First-principles data

| Formula | Space group | Case | Theory | Result |
|---|---|---|---|---|
| Zn3Sn | Fm-3m | - | DFT (r2SCAN) | energy of formation 0.28 eV/atom |
| BeAs2 | C2/c | (111)-oriented surface | DFT (r2SCAN) | surface energy 0.75 J/m2 |